Calculated properties

Q: What does r2SCAN give for neutral V_Lu in monoclinic potassium lutetium double tungstate (48-atom host supercell, chemical potentials taken from the elemental phases)?
A: The formation energy is 15.67 eV.

Task: estimate the MACE-MPA-0 (machine-learned potential) result for a neutral Ru-on-Al antisite in ZrRuAl (space group Cmcm) (36-atom cell, from the pure elements).
Answer: formation energy 1.21 eV

Task: estimate the PET-OMat-S (machine-learned potential) result for neutral V_Zn (site 4 of 4) in SrCa3Zn8 (space group P3m1, No. 156) (36-atom host supercell, chemical potentials taken from the elemental phases).
Answer: formation energy 0.92 eV

Q: What does r2SCAN give for neutral V_S (site 4 of 5) in Cd6S5Se (space group Cm, No. 8) (24-atom host supercell, chemical potentials taken from the elemental phases)?
A: The formation energy is 2.95 eV.

Q: What does r2SCAN+SOC give for neutral V_B in Ba2Ir2BGe2 (space group C2/m, No. 12) (28-atom host supercell, chemical potentials taken from the elemental phases) (remark: doubtful: it includes the strain energy of another functional's geometry)?
A: The formation energy is 1.72 eV.

Q: What does r2SCAN give for neutral Te_Hg in HgZn4S2Te3 (space group R3m, No. 160) (40-atom host supercell, chemical potentials taken from the elemental phases)?
A: The formation energy is 1.95 eV.

Task: estimate the PBEsol result for neutral V_S in eldfellite (NaFeS2O8) (36-atom host supercell, chemical potentials taken from the elemental phases) (remark: not the ground state).
Answer: formation energy 7.67 eV

Q: What does HSE06 give for neutral V_Si (next to 6 Au and 3 Y) in YAuSi (space group P31m, No. 157) (27-atom host supercell, chemical potentials taken from the elemental phases) (remark: doubtful: it includes the strain energy of another functional's geometry)?
A: The formation energy is 0.92 eV.

Task: estimate the PBEsol result for neutral Au_As in AuAsO3 (space group C2/m, No. 12) (30-atom host supercell, chemical potentials taken from the elemental phases).
Answer: formation energy 4.52 eV

Task: estimate the PBEsol result for neutral V_Cs in Cs2N3Br (space group P4/mbm, No. 127) (24-atom host supercell, chemical potentials taken from the elemental phases).
Answer: formation energy 4.10 eV

Q: What does HSE06 give for neutral Y_Zr in YZrMo4 (space group F-43m, No. 216) (24-atom host supercell, chemical potentials taken from the elemental phases) (remark: doubtful: it includes the strain energy of another functional's geometry)?
A: The formation energy is 0.95 eV.

Task: estimate the PBEsol+D3 result for neutral Br_i in TlGeSbBr6 (space group P312, No. 149) (27-atom host supercell, chemical potentials taken from the elemental phases) (remark: doubtful: it includes the strain energy of another functional's geometry).
Answer: formation energy 0.16 eV

Task: estimate the LDA result for neutral Ga_Al (site 3 of 4) in In2GaAl4P7 (space group Cm, No. 8) (28-atom host supercell, chemical potentials taken from the elemental phases) (remark: doubtful: it includes the strain energy of another functional's geometry).
Answer: formation energy 0.45 eV

Task: estimate the rev-vdW-DF2 result for a neutral W-on-Si antisite (site 4 of 5) in W4MoGe5Si5 (space group Cm) (30-atom cell, from the pure elements) (remark: doubtful: it includes the strain energy of another functional's geometry).
Answer: formation energy 3.10 eV

Task: estimate the PBEsol result for neutral H_i in TiIrAl3 (space group Pm-3m, No. 221) (30-atom host supercell, chemical potentials taken from the elemental phases).
Answer: formation energy 0.69 eV

Task: estimate the HSE06 result for a neutral Pd-on-Pt antisite in BaPt4Pd8 (space group C2/m) (26-atom cell, from the pure elements) (remark: doubtful: it includes the strain energy of another functional's geometry).
Answer: formation energy 0.22 eV